Simulation summary

Compound & Symmetry & Method & Heat of formation [eV/atom] \\
\hline
tetragonal La2Pd3P4 & P-4m2, no. 115 & DFT-r2SCAN & -1.13 \\
cubic K6CdF8 & Fm-3m, no. 225 & DFT-r2SCAN & -2.86 \\